Calculated properties

With ωB97X-D3(BJ), we obtain for the gas-phase ligand exchange NiCl2 + GeH4 → NiHCl + GeH3Cl a r(Ni–Cl) of the reacting bond in the first reactant of 2.07 Å, a BO_Mayer(Ni–Cl) of the reacting bond in reactant 1 of 1.15, a Hirshfeld charge of Ni in the first reactant of 0.41 e, a length of the reacting Ge–H bond in the second reactant of 1.53 Å, a Mayer bond order of the reacting Ge-H bond in the second reactant of 0.96 and a Ge Hirshfeld charge (reactant 2) of 0.24 e. Calculations on the pre-reactive complex for gas-phase ligand exchange between NiCl2 and SiH2Cl2 to form NiHCl and SiHCl3 (S = 1) with ωB97X-D3(BJ) yield a d(Ni–Cl) for the bond broken by the reaction of 2.13 Å, a Ni-Cl MBO (bond broken on reaction) of 0.93, a d(Si–H) for the bond broken by the reaction of 1.47 Å, a Si-H MBO (bond broken on reaction) of 0.95, a separation of the nickel and hydrogen atoms between which the reaction forms a bond of 3.75 Å and a MBO of the Ni–H bond that forms in the reaction of 0.00.